SevenNet-0 (machine-learned potential) run on iridium palladium arsenide (IrPd5As) [P4/mmm] finished: V/N = 16.0 Å3/atom